{"compound": "orthorhombic Ca₂OBr₂", "space_group": "#62", "method": "G0W0 with spin-orbit coupling", "calculated electronic band gap [eV]": 6.19}
{"compound": "2H-molybdenum ditelluride", "method": "DD-r²SCANH with spin-orbit coupling", "calculated electronic band gap [eV]": 1.16, "experiment": "band gap 1.0 eV (2H, bulk, indirect)"}
{"compound": "orthorhombic magnesium orthovanadate", "space_group": "#64", "method": "HSE06", "calculated electronic band gap [eV]": 5.10, "experiment": "optical gap 3.85 eV (fundamental absorption boundary, optical absorption)"}
{"compound": "trigonal Bi₂Sn₂S₅", "space_group": "#164", "method": "G0W0 with spin-orbit coupling", "calculated electronic band gap [eV]": 0.42}
{"compound": "rhombohedral Zn₂TeSe", "space_group": "#160", "method": "DD-RSH-CAM with spin-orbit coupling", "calculated electronic band gap [eV]": 1.70, "experiment": "ZnSe0.5Te0.5 (alloy, F-43m): band gap 2.3 eV"}
{"compound": "CuB3SeS3", "space_group": "C2/m", "method": "HSE06", "calculated electronic band gap [eV]": 1.20}
{"compound": "tetragonal ZnGa₂GeAs₄", "space_group": "#82", "method": "HSE06", "calculated electronic band gap [eV]": 0.95}
{"compound": "trigonal Hf₇C₅Cl₄", "space_group": "#164", "method": "PBEsol", "calculated electronic band gap [eV]": 0.00}